{"formula": "titanium diboride", "sg": "P6/mmm", "case": "C at a vacancy trap on the B sublattice, C next to 3 B", "xc": "r2SCAN", "remark": "rough, from a coarse k-mesh", "defect relaxation volume [Å3]": -2.2}
{"formula": "diamond-cubic germanium", "case": "iron substitutional, in its lowest form at each charge", "xc": "DD-r²SCAN", "relaxation volume in charge state -2 with the Fermi level at the valence band maximum [Å3]": 2.7, "Ω_rel for q = -2 with EF at the conduction-band minimum [Å3]": -12.8, "minimum dE_f/dε over defect orientations for biaxial tensile strain in the (001) plane, q = -2, EF at the VBM [meV/%]": -26, "maximum dE_f/dε over defect orientations for biaxial tensile strain in the (001) plane, q = -2, EF at the VBM [meV/%]": 2, "strain derivative of the defect formation energy for uniaxial stress along [110] (tensile strain positive), charge state -2, EF at the VBM, minimum over defect orientations [meV/%]": -13, "max. dE_f/dε over orientations (uniaxial stress ∥ [110], tensile ε > 0, q = -2, EF = E_VBM) [meV/%]": 1}